Calculated properties

Pb₆Te₂SeS₃ (C2/m, No. 12) by DFT-LDA (remark: doubtful) => hole mass (harmonic mean over directions) 0.103 m_e
zinc-blende GaP (F-43m), (110) surface, 7.8 Å film by GGA-PBE => surface energy 0.73 J/m² [lab value: surface energy = 0.94 J/m² ((110) face, fracture energy, fracture experiments)]
Ge2Si (Pmn21), (100) surface, 5.9 Å film, hydrogen-capped by RPBE => electron affinity 3.04 eV
Hf₂ZrSe₃S₃, ultrathin sheet by PW91 => calculated band gap 0.88 eV
MoWS3Se (P3m1), neutral Mo vacancy (next to 6 S), 36-atom cell by vdW-DF-cx (remark: doubtful: the moment doesn't fit the electron count, so bands are partly filled on this k-mesh) => calculated gap between filled and empty levels 0.000 eV
zinc-blende BeTe, (110) surface plane, film 5.9 angstroms in thickness by HSE06@PBE => calculated smallest direct gap 2.622 eV [lab value: bulk BeTe (F-43m): smallest direct gap = 4.2 eV]
Na₃LiS₄ (P6̄m2, No. 187), (112̄0) surface plane, film 10.8 angstroms in thickness by PET-OMAD-S (machine-learned potential) => surface energy 0.37 J/m²
delafossite CuAlO₂ (R3̄m, No. 166), substitutional Zn impurity at the Cu site (Zn(Cu)), 1 out of 7 by TPSS (remark: doubtful: it includes the strain energy of another functional's geometry) => substitution energy 0.53 eV